Na3YCl6 (sodium yttrium chloride) (R-3, rhombohedral), (11-20) surface, t_film = 3.5 Å
functional: PET-MAD-S 1.6 (machine-learned potential)
surface energy: 0.2 J/m²

(10-10) Cd3Hg3S3TeSe2 surface (P31m, trigonal), t_film = 12.8 Å
functional: GGA-PBEsol
surface energy: 0.2 J/m²

(1 1 0) ordered Mg0.8Zn0.2O surface (I4/m, tetragonal), t_film = 4.7 Å
functional: GGA-PBEsol
surface energy: 1.8 J/m²

rock-salt MgS (Fm-3m), (110) surface, 20.1 Å film
functional: PBEsol+D3(BJ)
remark: doubtful: it includes the strain energy of another functional's geometry
surface energy: 1.4 J/m²

HfSnO4 (Cmmm), (100) surface, 16.9 Å film
functional: r²SCAN
surface energy: 1.2 J/m²

(0 0 1) FeB-type hafnium monosilicide surface (Pnma, orthorhombic), t_film = 7.8 Å
functional: PW91
remark: doubtful: it includes the strain energy of another functional's geometry
surface energy: 2.3 J/m²

(0 0 1) MoSi surface (P213, cubic), t_film = 9.7 Å
functional: optB86b-vdW
remark: doubtful: it includes the strain energy of another functional's geometry
surface energy: 2.5 J/m²

(11-20) w-boron nitride surface (P63mc, hexagonal), t_film = 5.1 Å
functional: GGA-PBE
remark: doubtful: it includes the strain energy of another functional's geometry
surface energy: 2.1 J/m²